Calculated properties

| Formula | Case | Theory | Remark | Result |
|---|---|---|---|---|
| V_Ga(H)_2 defect near the interface of an Al₂SiO₅ overlayer on GaN(0001) | 3.5 Å from the Al₂SiO₅/Ga-face GaN(0001) interface (interface 1), on the GaN side | r²SCAN | one site in one model; the defect moves or rebonds away from this site; includes a wider rearrangement of the stack; an unsure charge correction; not checked against measurements | energy required to remove 2 H as free atoms, with the charge staying at +4 7.52 eV; energy required to remove 2 H as free atoms, with the charge staying at +3 7.54 eV; energy required to remove 2 H as free atoms, with the charge staying at +2 7.29 eV; energy gained on binding 2 isolated hydrogen atoms, Fermi level at the VBM of GaN 7.52 eV |
| Si vacancy with added 2 H near the interface of pseudomorphic Si0.5Ge0.5 on Si(001) | distance from interface 1 into the Si: 3.4 Å | HSE | one site in one model; not checked against measurements | energy required to remove 2 H as free atoms, with the charge staying at 0 6.10 eV; energy required to remove 2 H as free atoms, with the charge staying at -2 5.47 eV; energy gained on binding 2 isolated hydrogen atoms, Fermi level at the VBM of Si₀.₅Ge₀.₅ 6.10 eV; binding energy relative to 2 free H atoms (positive if bound), Fermi level at mid-gap of Si₀.₅Ge₀.₅ 5.94 eV; energy released on binding 2 free H atoms, E_F = E_CBM of Si₀.₅Ge₀.₅ 5.53 eV |
| near-interfacial (V_In + 2 H) defect in the a-Al₂O₃/bixbyite In₂O₃(001) heterostructure | 3.7 Å deep in bixbyite-phase In₂O₃, relative to interface 1 | HISS | one site in one model; not checked against measurements | energy required to remove 2 H as free atoms, with the charge staying at +1 9.58 eV; energy required to remove 2 H as free atoms, with the charge staying at 0 9.88 eV; energy required to remove 2 H as free atoms, with the charge staying at -1 10.97 eV; binding energy (positive if bound) relative to 2 free H atoms (Fermi level at the VBM of bixbyite In2O3) 11.29 eV; binding energy (positive if bound) relative to 2 free H atoms (Fermi level at mid-gap of bixbyite In2O3) 10.07 eV; binding energy (positive if bound) relative to 2 free H atoms (Fermi level at the CBM of bixbyite In2O3) 8.14 eV |
| a Si vacancy with added 2 H near the interface of SiO2 on the polar faces of 4H-SiC | 0.7 Å into the 4H-SiC from interface 1, the Si face, (0001), of 4H-SiC against SiO2 | HSE | one site in one model; the defect moves or rebonds away from this site; includes a wider rearrangement of the stack; not checked against measurements | binding energy (positive if bound) relative to 2 free H atoms (Fermi level at mid-gap of 4H-SiC) 6.80 eV |
| N vacancy decorated with 2 H atoms in the interfacial region of Si₃N₄ on the polar faces of GaN | 1.5 Å inside the a-Si₃N₄ layer, measured from interface 1 with the Ga-face (0001) of GaN | HISS | one site in one model; the defect moves or rebonds away from this site; the passivant doesn't stay bonded at the defect; not checked against measurements | energy gained on binding 2 isolated hydrogen atoms, Fermi level at the VBM of GaN 8.77 eV |
| V_N–2H complex near the Al₂O₃/GaN(0001) interface | 6.2 Å from the Al₂O₃/N-face GaN(0001̄) interface (interface 2), on the GaN side | HISS | one site in one model; the passivant doesn't stay bonded at the defect; not checked against measurements | energy required to remove 2 H as free atoms, with the charge staying at +3 5.20 eV; energy gained on binding 2 isolated hydrogen atoms, Fermi level at the VBM of GaN 5.20 eV |
| O vacancy with added 2 H near the interface of amorphous HfO₂ on amorphous SiO₂ (model 2) | in the amorphous HfO₂, 1.0 Å away from interface 1 | HSE | one site in one model; a lower structure may be missing; not checked against measurements | energy required to remove 2 H as free atoms, with the charge staying at +2 4.92 eV |
| O vacancy decorated with 2 H atoms in the interfacial region of HfO₂ on Ge(001) | 0.4 Å into the amorphous HfO₂ from interface 1, the upper (001) face of germanium against HfO₂ | r²SCAN | one site in one model; includes a wider rearrangement of the stack; its rebonding leaves an atom further out short of a bond; not checked against measurements | energy required to remove 2 H as free atoms, with the charge staying at -1 4.76 eV; energy required to remove 2 H as free atoms, with the charge staying at -2 4.63 eV |